Calculated properties

Hf2VCN2 in I4mm, no. 107 | MACE-MPA-0 (machine-learned potential) (remark: not the ground state) | formation energy from the elements -1.27 eV/atom
CsCl-type LiAg in Pm-3m, no. 221 | DFT (PBE) | formation energy from the elements -0.23 eV/atom
CrP2 in P6/mmm, no. 191 | PET-OMat-S (machine-learned potential) (remark: not the ground state) | formation energy from the elements 0.46 eV/atom
MnP-type IrSi in Pnma | DFT (PBE) (remark: doubtful: it includes the strain energy of another functional's geometry) | formation energy from the elements -0.67 eV/atom; vs measured: formation enthalpy = -134 kJ/mol (298 K)